triclinic Na2LuF6 in P1; r2SCAN shifted to the HSE06 gap; index of refraction at 589 nm for light polarized 38° from the c-axis 1.51; refractive index at 589 nm in a direction 47° from the b axis 1.54; index of refraction at 46° to the a-axis for a wavelength of 589 nm 2.76
tetragonal Zr2Pd2In in P42/mnm; DFT (r2SCAN); Drude plasma frequency 3.05 eV; root-mean-square Fermi velocity 3.55 ×10⁵ m/s; bulk resistivity × electron mean free path 19.9 ×10⁻¹⁶ Ω m²; smallest intraband plasma frequency 2.40 eV; maximum plasma energy ħω_p 4.06 eV; ρ0λ along the best axis 12.0 ×10⁻¹⁶ Ω m²